Formula; Symmetry; System; Method; Remark; Result; experimental value
CuGd8Hf2Sb5; I422, tetragonal; -; PBE+U; -; largest spin moment on one atom 7.140 μB; -
BaMnO8Sb2; C2/m, monoclinic; spins up-up-down; PBEsol; -; "largest spin moment on one atom 2.655 μB; energy relative to the parallel start -11.88 meV per Mn atom"; -
MnO4Sn; P21/c, monoclinic; -; optB88-vdW; -; largest spin moment on one atom 2.619 μB; -
CuF6Sr2; Cmce, orthorhombic; +0.5% uniaxial strain along [100]; r2SCAN; -; "largest spin moment on one atom 0.750 μB; energy relative to the unstrained cell 0.088 meV/atom; uniaxial stress, positive in tension 0.508 GPa"; -
MgMnSe2; P-4m2, tetragonal; -; WC; -; "largest spin moment on one atom 4.183 μB; magnetocrystalline anisotropy (positive for an easy axis) 0.026 meV/atom; magnetocrystalline anisotropy per volume (positive for an easy axis) 0.167 MJ/m³; orbital moment of the most magnetic element 0.014 μB"; -
Mn2SeTe; Cm, monoclinic; -; LDA; -; largest spin moment on one atom 4.058 μB; -
K2MoOCl5; I4mm; -; HSE06; -; largest spin moment on one atom 0.899 μB; -
CoH4K2O10Te2; P-1, triclinic; -; LDA+U; -; largest spin moment on one atom 2.629 μB; -
BaS3V; Pm-3m, cubic; at 4 GPa; mBEEF; doubtful; largest spin moment on one atom 1.269 μB; -
Br5Li2Ni; Cm, monoclinic; +0.8% biaxial strain in the (010) plane; HSE06; -; largest spin moment on one atom 0.997 μB; -
FeI4Li; P2/m, monoclinic; spins alternating (010) planes; r2SCAN+rVV10; -; "largest spin moment on one atom 3.758 μB; energy relative to the ferromagnetic start -48.21 meV per Fe atom"; -
F6MgMo; P-31c, trigonal; -1.6% biaxial strain in the (0001) plane; HSE06; -; "largest spin moment on one atom 1.294 μB; energy relative to the unstrained cell 1.148 meV/atom; mean in-plane stress, positive in tension -0.887 GPa"; -
C2Cr3N4W3; P3m1, trigonal; -; HSE12s; -; largest spin moment on one atom 2.702 μB; -
MnO3Zn2; P-3m1, trigonal; -; HSE06; -; largest spin moment on one atom 4.554 μB; -
Fe2O7P2; C2/m, monoclinic; +1% uniaxial strain along [010], other dimensions held; PBEsol; -; "largest spin moment on one atom 3.606 μB; energy relative to the unstrained cell 0.381 meV/atom; uniaxial stress, positive in tension 1.655 GPa"; -
ClEuH; P4/nmm, tetragonal; -0.5% uniaxial strain along [110]; PBEsol; -; "largest spin moment on one atom 6.634 μB; energy relative to the unstrained cell 0.138 meV/atom; uniaxial stress, positive in tension -0.408 GPa"; -
NbCoSe2; P-4m2; +3.6% biaxial strain in the (001) plane, other dimensions held; HSEsol; -; largest spin moment on one atom 1.900 μB; -
Cl12NiTa2; P-1, triclinic; -; rVV10; -; largest spin moment on one atom 1.473 μB; -
CMnO3; P2/c, monoclinic; spins parallel; r2SCAN; -; largest spin moment on one atom 4.576 μB; CMnO3 (calcite, R-3c): ordered moment 5 μB (for Mn)
Fe2O5Tl6; Cm, monoclinic; on the lattice of K6Fe2O5; r2SCAN; -; largest spin moment on one atom 3.443 μB; -
BaLaFeTaO6; Cm; -; HSE12s; -; largest spin moment on one atom 3.716 μB; -
Cl6CoRh; R-3, rhombohedral; at 12 GPa; LDA; -; largest spin moment on one atom 0.000 μB; -
C6H16CoN10O8; P-1; +3.6% biaxial strain in the (001) plane, other dimensions held; r2SCAN+rVV10; -; largest spin moment on one atom 2.688 μB; -
Co3O12SrV4; Im-3, cubic; -; r2SCAN; -; largest spin moment on one atom 2.494 μB; -